h-BN, Mg_B-C_B complex, at the measured lattice, charge -1, spin 1/2, about C1 symmetry, nucleus: B with 3 N at 1.40 to 1.49 Å, 2.46 Å from the atom with the most spin; DD-PBE0 on HSE06 geometries (remark: this charge is never the stable one); a_iso(¹¹B) 8.14 MHz; b(¹¹B) (A∥ = a + 2b) 7.63 MHz; nuclear quadrupole coupling constant of ¹¹B 2.95 MHz; net unpaired spin inside the atomic Voronoi polyhedron 0.114 electrons